DFT results

At the DFT-r2SCAN level, the NiPt3 (0 1 0) surface [Cmmm, No. 65] (terminated by 2 Pt over NiPt) shows a work function φ of 5.62 eV. At the DFT-r2SCAN level, the (110) surface of Pr2AlGe6 [C2/m] (ending in Ge over Pr) shows a work function φ of 3.70 eV. According to DFT-r2SCAN, the Sr2Pt2In (1 1 0) surface [C2/c, No. 15] (terminated by a half layer of Sr over Pt) has a work function φ of 2.23 eV. According to DFT-r2SCAN, the Fe8N (0 0 1) surface [I4/mmm, No. 139] (terminated by a half layer of Fe over Fe) has a work function φ of 3.66 eV. At the DFT-r2SCAN level, the mu-Mo6Fe7 (0001) surface (terminated by 2 Mo over Mo) shows a work function φ of 4.41 eV. At the DFT-r2SCAN level, the HfNiPtCu (0 0 1) surface [I-4m2, No. 119] (terminated by NiPt over HfCu) shows a work function φ of 4.60 eV. At the DFT-r2SCAN level, the CeFe2Al10 (1 1 1) surface [Cmcm, No. 63] (terminated by 1.5 Al (out of 2 Al) over 2 Al and CeAl) shows a work function φ of 3.96 eV. At the DFT-r2SCAN level, the ErCuSn (20-21) surface [P6_3/mmc, No. 194] (terminated by Er over Sn) shows a work function φ of 3.73 eV. At the DFT-r2SCAN level, the (010) surface of Bi2CuSnS5 [Cmc21] (ending in Bi over S) shows a work function φ of 3.96 eV. At the DFT-r2SCAN level, the Mg3PdAu2Ga3 (11-21) surface [P-62m, No. 189] (terminated by a half layer of Pd over 2 Au) shows a work function φ of 4.00 eV. According to DFT-r2SCAN, the Ba7Al4Ge9 (1 3 1) surface [Fmm2, No. 42] (terminated by Ba over Ba and BaAlGe) has a work function φ of 2.34 eV. At the DFT-r2SCAN level, the Gd5Fe2B6 (0001) surface [R-3m, No. 166] (terminated by 2 Gd over Fe) shows a work function φ of 3.39 eV.